{"formula": "Nb3CrN4", "sg": "Imm2, No. 44", "case": "-1% biaxial strain parallel to (010)", "xc": "DFT (PBEsol)", "d_max from Nb to its first coordination shell [Å]": 2.238, "out-of-plane strain ε_⊥ for the (010) orientation [%]": 0.424}
{"formula": "NbTi3O8", "sg": "C2/m", "case": "+2.4% biaxial strain in the (100) plane", "xc": "DFT (r2SCAN)", "d_max from Nb to its first coordination shell [Å]": 2.011, "out-of-plane strain ε_⊥ for the (100) orientation [%]": -2.968}
{"formula": "TaNbP2", "sg": "Pmm2, No. 25", "case": "uniaxial [010] strain of +1%", "xc": "DFT (PBEsol)", "d_max from Nb to its first coordination shell [Å]": 2.527, "mean ε_trans [%]": -0.319}
{"formula": "Ti2Nb5", "sg": "C2/m", "case": "-1% biaxial strain in the (001) plane", "xc": "DFT (PBE)", "d_max from Nb to its first coordination shell [Å]": 3.401, "out-of-plane strain ε_⊥ for the (001) orientation [%]": 1.129}
{"formula": "Nb3MoO8", "sg": "Cmmm", "case": "-1% biaxial strain in the (100) plane", "xc": "DFT (r2SCAN)", "d_max from Nb to its first coordination shell [Å]": 2.107, "out-of-plane strain ε_⊥ for the (100) orientation [%]": 0.547}
{"formula": "NbZrTi2Si4", "sg": "Pmmm", "case": "+1.6% uniaxial strain along [001]", "xc": "DFT (PBEsol)", "d_max from Nb to its first coordination shell [Å]": 3.003, "mean ε_trans [%]": -0.666}
{"formula": "Ta2Nb2AsP3", "sg": "Cm, No. 8", "case": "-1.2% biaxial strain parallel to (010)", "xc": "DFT (PBEsol)", "d_max from Nb to its first coordination shell [Å]": 2.569, "out-of-plane strain ε_⊥ for the (010) orientation [%]": 1.045}
{"formula": "Ta2NbSe2Te4", "sg": "Cm, No. 8", "case": "uniaxial [001] strain of +1.5%", "xc": "PBE+D3(BJ)", "d_max from Nb to its first coordination shell [Å]": 3.168, "mean ε_trans [%]": -0.314}
{"formula": "TaNbO4", "sg": "Cmmm, No. 65", "case": "at a pressure of 10 GPa", "xc": "DFT (r2SCAN)", "d_max from Nb to its first coordination shell [Å]": 2.064, "volumetric strain [%]": -3.460}
{"formula": "NbWO4", "sg": "Cmmm, No. 65", "xc": "DFT (PBE)", "d_max from Nb to its first coordination shell [Å]": 2.090}
{"formula": "Nb4CN3", "sg": "Pmm2, No. 25", "case": "at a pressure of 6 GPa", "xc": "DFT (PBE)", "d_max from Nb to its first coordination shell [Å]": 2.247, "volumetric strain [%]": -1.907}
{"formula": "HfZr2Nb2N5", "sg": "Immm, No. 71", "xc": "DFT (PBEsol)", "d_max from Nb to its first coordination shell [Å]": 2.241}